First-principles data

When orthorhombic Cs4Cu3AgO4 in Fmm2, #42 is calculated with DFT-r2SCAN, the formation energy is -1.02 eV/atom.